With PBEsol+D3(BJ), we obtain for the (010) surface plane of SnSi2N4 (P2_1/m, No. 11) (film thickness 7.6 Å) an electron affinity of 5.39 eV.